Calculated properties

MoW2TaSi8 (Pmmm, #47) by r2SCAN -> density of electronic states g(E) within roughly 0.4 eV on either side of the Fermi level 0.200 states/eV per atom